DFT results

Compound  Symmetry  System  Functional  Remark  Result
barium iridate (BaIrO3)  C2/c  Br on the O site (site 5 of 5), on 1 of 18 sublattice sites  DFT-HSE06  doubtful: it includes the strain energy of another functional's geometry  substitution energy 2.5 eV
CrBa2O3F  P4/nmm  -  r²SCAN+rVV10  -  largest spin moment on one atom 2.450 μB
Hf5CuSb3  P63/mcm  neutral Hf-on-Sb antisite, 36-atom cell, from the pure elements  PET-OMat-S (machine-learned potential)  -  formation energy 1.5 eV
TiCu2Ga  Fm-3m  (110) surface, 8.4 Å film  mBEEF  -  work function 4.8 eV
Sn3Y2Sb  I4_1/amd  neutral Sn vacancy (12-fold site), 24-atom simulation cell  DFT-PBEsol  -  density of states within about 0.4 eV of the Fermi level 0.472 states/eV per atom
ordered Mg0.5Hg0.5Te(110)  I-42d  6.8-Å-thick slab  r²SCAN+D3(BJ)  -  ionization potential 5.5 eV
SnPt2S2Se4  C2/m  -  DFT (LDA)  -  calculated widest gap near the Fermi level 0.445 eV; calculated gap between filled and empty levels 0.445 eV
SnGaMg4  P4/mmm  -  HISS  -  calculated band gap 0.0 eV
Ag6Ba2As5  I4/mmm  neutral Ba vacancy, supercell size: 26 atoms, reference: pure elements  optB88-vdW  doubtful: it includes the strain energy of another functional's geometry  formation energy 3.6 eV
Hg2Zn8S2Te3Se5  C2  -  DFT (LDA)  -  formation energy -0.5 eV per atom
Ru2NbZr  P4/mmm  Ti on the Zr site, on 1 of 8 sublattice sites  BEEF-vdW  doubtful: it includes the strain energy of another functional's geometry  substitution energy -0.1 eV
yttrium monoxide (YO)  R-3m  (10-10) face, 10.3-Å-thick slab  DFT-PBEsol  -  surface energy 1.1 J/m²
In3Cu2  P-3m1  Zn on the In site (11-fold site), on 1 of 18 sublattice sites  N12  -  density of states within about 0.4 eV of the Fermi level 0.338 states/eV per atom
Zn2AgPt2(100)  P4/mbm  11.0-Å-thick slab  DFT-PBEsol  -  work function 4.8 eV
Ti4GeC2Bi  P-6m2  (11-20) surface, 7.9 Å film  DFT-HSE06  doubtful: it includes the strain energy of another functional's geometry  surface energy 1.8 J/m²
VAlO3  P21/m  (110) surface, 10.4 Å film  SCAN+rVV10  not the ground state; doubtful: it includes the strain energy of another functional's geometry  surface energy 1.4 J/m²
ZrHfSbAs(11-20)  P-6m2  5.8-Å-thick slab  DFT-r2SCAN  -  mean distance to the nearest neighbour 2.633 Å; distance between the film's outermost nuclei 4.446 Å; shortest distance between two atoms 2.533 Å
Sn2Ag3Ni3  Pmm2  neutral Ni vacancy (site 1 of 2), supercell size: 32 atoms, reference: pure elements  DFT-r2SCAN  -  formation energy 0.2 eV
V10Ge7  P-31m  neutral Ge interstitial, 34-atom cell  DFT-PBEsol  -  density of states within about 0.4 eV of the Fermi level 0.828 states/eV per atom
Au7Pt  Fm-3m  neutral Au vacancy (next to 10 Au and 2 Pt), 32-atom simulation cell  DFT-r2SCAN  -  mean outward shift of the defect site's first shell of neighbours -0.056 Å; largest shift of a host atom 0.076 Å
MnPd2In  Fm-3m  (110) surface, 8.9 Å film  AM05  -  work function 4.3 eV
Co2MoTi3(101)  P4/mmm  5.7-Å-thick slab  EAM (force field)  -  surface energy 1.9 J/m²
MoWNbTa  F-43m  neutral W-on-Mo antisite, 32-atom simulation cell  DFT-r2SCAN  -  mean outward shift of the defect site's first shell of neighbours 0.006 Å; largest shift of a host atom 0.007 Å
wolframite-type magnesium molybdate  -  Zr on the Mg site, on 1 of 4 sublattice sites  DFT-r2SCAN  -  net spin moment of the cell 2 μB